Crystal, Symmetry, Functional, Result
MgCd3Te4, Pc, hybrid DFT (HSE06), theoretical E_g 1.89 eV
Ca2RuCu3O6, C2/m, DFT (PBEsol), mean atomic volume 13.6 Å³ per atom